{"compound": "Y₂Mg₃ZrSi₄", "space_group": "Amm2", "method": "r2SCAN", "energy of formation [eV per atom]": -0.58}
{"compound": "Li₅Ca₃C₆N₃(CN₂)", "space_group": "Cm", "method": "r2SCAN", "energy of formation [eV per atom]": -0.58}